First-principles data

formula & space group & functional & lowest ω_opt(Γ) (< 0 if imaginary) [cm^-1] \\
\hline
tetragonal Mg3Cu2Sn & P4/mmm & DFT (r2SCAN) & 53.31 \\